DFT results

K4Na2AsBi (space group No. 187), Te_As, sublattice concentration 1/4
functional: r²SCAN
a: 5.584 angstrom
lattice parameter c: 10.98 angstrom
average distance from the dopant site to its 11 nearest neighbors: 3.664 angstrom
relative change in mean atomic volume: 3.349 %

MgY2Au (110) (space group No. 123), 7.8 Å slab
functional: MACE-MPA-0 (machine-learned potential)
surface formation energy: 0.8 J/m²

Ti3TaGa2N2 (space group No. 156), Sn_Ga (next to 6 Ga and 6 Ti), sublattice concentration 1/8
functional: HSE
substitution energy E_sub: 0.5 eV

tetragonal SrTiO3 (space group No. 140), Pd_Ti, sublattice concentration 1/8
functional: SevenNet-0 (machine-learned potential)
substitution energy E_sub: 8.6 eV

Zr3Hf3Ge2P (space group No. 189)
functional: optB86b-vdW
DOS within ~0.4 eV of EF: 0.402 states/eV per atom

Pt2B, (010) thin film, around 8 angstroms thick, outermost platinum swapped out for gold
functional: GGA-PBEsol
theoretical Eg: 0.0 eV

Cs2PdH4 (space group P42/mnm), neutral Pd vacancy, 28-atom cell, from the pure elements
functional: LAK
remark: doubtful: it includes the strain energy of another functional's geometry
formation energy E_f: 2.3 eV

Mo2TiSe3Te3 (space group No. 8)
functional: SCAN+rVV10
DOS within ~0.4 eV of EF: 0.331 states/eV per atom